{"compound": "Ga4TiSc(118)", "space_group": "I-4m2", "method": "r2SCAN", "surface energy [J/m²]": 1.2}